Calculated properties

RbHP2O6 (C2/c, #15) | DFT-r2SCAN | m_e* (13° from c*) 0.51 m_0 | m_e* along b 0.55 m_0 | electron effective mass at 13° from the a axis 0.58 m_0
SrLa2RhO6 (P21/c) | DFT-r2SCAN | electron effective mass at 7° from the a axis 11 m_0 | m_e* along b 29 m_0 | m_e* (7° from c*) 32 m_0